the gas-phase ligand exchange Rh(CH3)3F3 + Al(CH3)3 → Rh(CH3)4F2 + Al(CH3)2F by ωB97X-D3(BJ) (remark: a species has a lower, rearranged form) → Rh-F distance (reacting bond in the first reactant) 1.84 Å, Rh-F Mayer bond order (reacting bond in the first reactant) 0.77, Hirshfeld charge on the Rh in the first reactant 0.67 e